{"formula": "ThCr2Si2-type Pd₂LaAs₂", "xc": "DFT-PBEsol", "remark": "doubtful: it includes the strain energy of another functional's geometry", "energy of formation [eV/atom]": -0.9}
{"formula": "LiAg2Ga", "sg": "Fm-3m", "xc": "DFT-r2SCAN", "energy of formation [eV/atom]": -0.2}
{"formula": "ordered Ta₀.₇₅Nb₀.₂₅C", "sg": "C2/m", "xc": "DFT-PBE", "energy of formation [eV/atom]": -0.6}
{"formula": "W2Mn3Si", "sg": "P63/mmc", "case": "spins ferromagnetic", "xc": "DFT-PBEsol", "energy of formation [eV/atom]": -0.3}
{"formula": "Zr2Rh4AlBi", "sg": "R-3m", "xc": "PET-OMAD-S (machine-learned potential)", "energy of formation [eV/atom]": -0.8}
{"formula": "CuPdCs₂F₆", "sg": "Fm3̄m", "xc": "DFT-PBE", "energy of formation [eV/atom]": -1.9}
{"formula": "Ir₆Nd₈Gd", "sg": "R3̄", "xc": "PBE+U", "energy of formation [eV/atom]": -0.6}
{"formula": "ordered PdGe₀.₂₅Si₀.₇₅", "sg": "Pm", "xc": "DFT-PBEsol", "energy of formation [eV/atom]": -0.6}
{"formula": "HfTi₃CN₃", "sg": "R3m", "xc": "PET-OMAD-S (machine-learned potential)", "energy of formation [eV/atom]": -1.7}
{"formula": "Zr₂Pb₃S₇", "sg": "I4/mmm", "xc": "DFT-r2SCAN", "remark": "doubtful: it includes the strain energy of another functional's geometry", "energy of formation [eV/atom]": -1.1}
{"formula": "ordered HgS₀.₆Se₀.₄", "sg": "R3m", "xc": "PBEsol+D3", "energy of formation [eV/atom]": -0.2}
{"formula": "NaPb", "sg": "Pm-3m", "xc": "PET-MAD-S 1.6 (machine-learned potential)", "energy of formation [eV/atom]": -0.2, "expt.": "NaPb (I41/acd): formation enthalpy -11 kcal/mol (298 K)"}
{"formula": "ZnCd₂Se₂Te", "sg": "Immm", "xc": "PET-OMat-S (machine-learned potential)", "energy of formation [eV/atom]": -0.4}
{"formula": "HgMg₅O₆", "sg": "C2/m", "xc": "DFT-PBE", "energy of formation [eV/atom]": -2.2}
{"formula": "CuAuSn8", "sg": "C222", "xc": "DFT-PBEsol", "energy of formation [eV/atom]": -0.1}
{"formula": "ordered HgGa₀.₅Al₀.₅O₂", "sg": "P3̄m1", "xc": "DFT-PBEsol", "energy of formation [eV/atom]": -1.6}
{"formula": "GaAl4Sb5", "sg": "R3m", "xc": "DFT-PBEsol", "energy of formation [eV/atom]": -0.1}
{"formula": "ordered In₀.₆Al₀.₂Ga₀.₂Sb", "sg": "Cm", "xc": "PBE+D4", "remark": "doubtful: it includes the strain energy of another functional's geometry", "energy of formation [eV/atom]": 0.0}
{"formula": "MnSrOS", "sg": "Pmmm", "xc": "DFT-PBE", "energy of formation [eV/atom]": -1.5}
{"formula": "CdMg₂Cl₆", "sg": "C2/m", "xc": "PBEsol+D3(BJ)", "remark": "doubtful: it includes the strain energy of another functional's geometry", "energy of formation [eV/atom]": -1.7}
{"formula": "Bi₂O₃", "sg": "P3̄m1", "xc": "MS2", "remark": "doubtful: it includes the strain energy of another functional's geometry", "energy of formation [eV/atom]": -1.1, "expt.": "Bi2O3 (monoclinic, P21/c): formation enthalpy -574 kJ/mol (298 K)"}
{"formula": "Cr₄NbC₅", "sg": "R3̄m", "xc": "rev-vdW-DF2", "remark": "doubtful: it includes the strain energy of another functional's geometry", "energy of formation [eV/atom]": 0.0}
{"formula": "NbW2", "sg": "I4/mmm", "xc": "SevenNet-0 (machine-learned potential)", "energy of formation [eV/atom]": -0.2}
{"formula": "B4PN3", "sg": "P-43m", "xc": "PET-OMat-S (machine-learned potential)", "energy of formation [eV/atom]": -0.6}
{"formula": "TiGe₃O₈", "sg": "Immm", "xc": "DFT-PBEsol", "remark": "doubtful: it includes the strain energy of another functional's geometry", "energy of formation [eV/atom]": -2.1}
{"formula": "HfSiC₂", "sg": "P3m1", "xc": "DFT-PBEsol", "energy of formation [eV/atom]": 0.3}
{"formula": "NiCoPI", "sg": "P3m1", "xc": "PET-OMat-S (machine-learned potential)", "energy of formation [eV/atom]": 0.0}
{"formula": "AlIn₂AsSb₂", "sg": "C2/m", "xc": "DFT-PBE", "energy of formation [eV/atom]": 0.0}
{"formula": "TaGaCaSrO₆", "sg": "I4̄", "xc": "MACE-MPA-0 (machine-learned potential)", "energy of formation [eV/atom]": -2.9}
{"formula": "Al₂GaAs₂Sb", "sg": "P3m1", "xc": "DFT-PBEsol", "energy of formation [eV/atom]": -0.3}
{"formula": "PdK₂Cl₄", "sg": "P4/mmm", "xc": "DFT-r2SCAN", "energy of formation [eV/atom]": -1.6, "expt.": "formation enthalpy -1095 kJ/mol, or -1.621 eV/atom (298.15 K)"}
{"formula": "MoTa", "sg": "Cmmm", "xc": "PET-OMAD-S (machine-learned potential)", "energy of formation [eV/atom]": -0.1}